Computed values

formula	symmetry	theory	result
K₃Ir₂O₆	R3̄	DFT (r2SCAN)	effective density of valence states at 300 K 4.8e+20 per cm³; distance to the next valence band of its spin 0.00 eV; distance to the valence top of the other spin 0.03 eV
LiPuBr₃	P2₁/m	r2SCAN+rVV10	effective density of valence states at 300 K 1e+20 per cm³; distance to the next valence band of its spin 0.02 eV
MgV₅O₁₀	P1	r2SCAN+U	effective density of valence states at 300 K 1.1e+20 per cm³; distance to the next valence band of its spin 0.38 eV; distance to the valence top of the other spin 2.46 eV
La₆RhGe₂S₁₄	P1	DFT (r2SCAN)	effective density of valence states at 300 K 1.3e+20 per cm³; distance to the next valence band of its spin 0.87 eV; distance to the valence top of the other spin 0.79 eV
LiNpSn₂Br₈	P2/m	r2SCAN+rVV10	effective density of valence states at 300 K 1.6e+20 per cm³; distance to the next valence band of its spin 0.06 eV; distance to the valence top of the other spin 0.75 eV
Na₂MnFeF₇	Imma	r2SCAN+U	effective density of valence states at 300 K 2.4e+20 per cm³; distance to the next valence band of its spin 0.37 eV; distance to the valence top of the other spin 2.90 eV
Rb₅GdCr₄O₁₆	P2/m	DFT (r2SCAN)	effective density of valence states at 300 K 6.8e+20 per cm³; distance to the next valence band of its spin 0.04 eV; distance to the valence top of the other spin 0.00 eV
Na3U2PuN6	C2/m	DFT (r2SCAN)	effective density of valence states at 300 K 1.1e+21 per cm³; distance to the next valence band of its spin 0.09 eV; distance to the valence top of the other spin 1.20 eV